Computed values

GGA-PBE predicts that a tin-for-germanium substitution (SnGe) (site 1 of 3) in Ge3Si5 [#25] (1 out of 12) has a calculated widest gap near the Fermi level of 0.341 eV and a calculated gap between filled and empty levels of 0.341 eV.
PET-MAD-S 1.6 (machine-learned potential) predicts that CaLaSn [#194] has a formation energy of -0.70 eV/atom.
EAM (force field) gives Co4Cu3 [#156] an elastic constant C44 of 49.57 GPa.
GGA-PBEsol gives the (110) surface of CsCl-type CsAu [#221] (d_slab = 9.3 Å) an electron affinity of 2.56 eV. Experimentally, CsAu (Pm-3m) has an electron affinity of 1.4 eV.